DFT results

[transition-state theory on RPBE//r2SCAN+rVV10] amorphous SiO2 with 4.1 F per nm², etch step (*O)SiF3 + *Si-F → *O-*Si + SiF4(g) (SiF4 leaving, with a neighbour's F; once the site has reacted with 2 HF), at the Si that starts bonded to F at 1.56, F at 1.57, F at 1.57 and O at 1.60 Å, whose 1.60 Å bond breaks, 1.45 nm² cell (remark: r2SCAN+rVV10 missed its lab check on barriers; one patch of a glass that a learned potential made; one site of one small amorphous model; the surface is metastable, as it has a lower form): log₁₀[k(25 °C)/s⁻¹] for the barrier-crossing step = -44.9, log₁₀[k(250 °C)/s⁻¹] for the barrier-crossing step = -20.8, log₁₀[k(600 °C)/s⁻¹] for the barrier-crossing step = -8.0